Simulation summary

formula & symmetry & theory & mixing energy relative to AuGaGeSe$_4$ and AuGaGeTe$_4$ in the I-4 structure [meV per atom] \\
\hline
AuGaGeTe$_2$Se$_2$ & C2 & PBE & 7.802 \\